Simulation summary

Mn₃As(0 1 0) surface (space group Cmcm) by DFT-r2SCAN → γ_surf 0.8 J/m²
Sn₃Ti₅(11-22) surface (space group P6₃/mcm) by r²SCAN+rVV10 → γ_surf 1.8 J/m²
TiO₂(B) (space group C2/m), (0 0 1) face by DFT-r2SCAN → γ_surf 0.6 J/m²; vs observed: TiO2 (rutile, P42/mnm): mean surface energy = 2.2 J/m² (anhydrous surface)
MoIn₂O₆(2 1 1) surface (space group P4₂/mnm) by DFT-r2SCAN → γ_surf 0.9 J/m²
Al₂Ca₃Si₂(0 0 1) surface (space group Immm) by DFT-r2SCAN → γ_surf 0.6 J/m²
1T-MnO2 (space group P-3m1), (0001) surface by r²SCAN+U → γ_surf 0.0 J/m²
Al₂AgPr(11-23) surface (space group R-3m) by DFT-r2SCAN → γ_surf 1.2 J/m²
Ga₃MgSc₅(0001) surface (space group P6₃/mcm) by DFT-r2SCAN → γ_surf 1.4 J/m²
Ga₃YSrO₇(1 1 1) surface (space group Cmm2) by r²SCAN+rVV10 → γ_surf 1.4 J/m²
ZnFe₄(10-14) surface (space group R-3m) by DFT-r2SCAN → γ_surf 2.1 J/m²
V₂GdO₄(1 1 0) surface (space group I4₁/amd) by DFT-r2SCAN → γ_surf 1.6 J/m²
HgFe₂Sc₆(0 1 1) surface (space group Immm) by DFT-r2SCAN → γ_surf 1.4 J/m²